Calculated properties

formula, space group, case, method, remark, WF [eV]
PdAu₄In, -, "thin film exposing the (100) face, around 9 Å in thickness, indices relative to the ordered structure's axes, outermost Au exchanged for Cu", MGGAC, "doubtful: the run may have ended in a false, metastable or unconverged electronic or spin state", 4.6
LaTiSb₂ (101), P4/nmm, 11.9-Å-thick slab, DFT-r2SCAN, -, 4.1
Au₅Sn₄ (110), I4/m, 14.4-Å-thick slab, WC, -, 4.4
MgZrSb, -, "thin film exposing the (100) face, around 11 Å in thickness, indices relative to the ordered structure's axes, outermost Mg exchanged for Zn", DFT-PBEsol, -, 4.0
Ca₂Ni (001), Cmcm, 4.0-Å-thick slab, DFT-PBEsol, -, 2.6
Pd₆AlSn₂ (10-10), P-62m, 6.1-Å-thick slab, DFT-HSE06, doubtful, 4.7
V₇Ru₅ (010), Cmmm, 18.9-Å-thick slab, HISS, -, 4.8
CaHg2, P6/mmm, "(11-20) surface, 9.8 Å film", DFT-r2SCAN, -, 3.8
CoPd₂Al₃ (110), P4/mmm, 4.1-Å-thick slab, DFT-HSE06, doubtful, 4.7
Mg5Bi, -, "(10-10) film, about 8 Å thick ({11-20} on the underlying hexagonal axes)", DFT-r2SCAN, -, 3.4
BaPt₂GeBi (100), P2₁/m, 9.5-Å-thick slab, r²SCAN+SOC, -, 3.4
Hf₂ZnIn (110), P4/mmm, 4.3-Å-thick slab, DFT-r2SCAN, -, 3.7
Ti₄RuAlN₂ (11-20), P-6m2, 7.3-Å-thick slab, DFT-HSE06, -, 3.4
CaLaPd₄Ga₂, -, "thin film exposing the (11-20) face, ca. 9 Å thick", DFT-HSE06, doubtful: this k-mesh is coarse for a metal, 3.5
Hf₂Rh₂In (101), P4/mbm, 10.3-Å-thick slab, DFT-r2SCAN, -, 3.7
Mg₄Au₅Al (110), P4/mmm, 9.2-Å-thick slab, DFT (LDA), -, 4.2
ScPt₂Zn₂Ga₂ (0001), R-3m, 13.8-Å-thick slab, r²SCAN+SOC, -, 4.1
FePd₃ (100), I4/mmm, 7.7-Å-thick slab, DFT-HSE06, -, 4.7
Pt₂NiAl₄ (10-10), R-3m, 6.0-Å-thick slab, DFT-HSE06, -, 4.2
Sr2Ca2In2N, I41/amd, "(110) surface, 5.5 Å film", DFT-PBEsol, -, 2.7
CmAs (001), Fm-3m, 14.5-Å-thick slab, DFT-PBEsol, -, 3.9
Sc₃NiAl₃Si₂ (10-10), P-62m, 5.7-Å-thick slab, DFT-r2SCAN, -, 3.7
Rh₂In₂Sn, -, "thin film exposing the (10-10) face, around 8 Å in thickness, indices relative to the ordered structure's axes, outermost In exchanged for Al", optB88-vdW, -, 4.6
LuAu₃ (100), Pmmn, 7.4-Å-thick slab, DFT-HSE06, -, 4.1
MoRu7, P-6m2, "(11-20) surface, 6.8 Å film", DFT-PBEsol, -, 4.5
BaAu₂Al₃ (110), C2/m, 4.2-Å-thick slab, MS0, -, 2.5
Ba₅Mg (100), C2/m, 13.6-Å-thick slab, DFT-HSE06, -, 2.4
WAg (010), Cmme, 8.9-Å-thick slab, WC, -, 4.7
YTaN₂ (10-10), R-3m, 3.7-Å-thick slab, DFT-HSE06, -, 3.4
Y₄HfN₅ (110), I4/m, 5.3-Å-thick slab, HSE12s, -, 2.3
La₃Ti₂N₆ (101), I4/mmm, 3.9-Å-thick slab, DFT-HSE06, -, 4.4
PdAsS (001), P2₁3, 8.9-Å-thick slab, sX-LDA, doubtful: this k-mesh is coarse for a metal, 5.5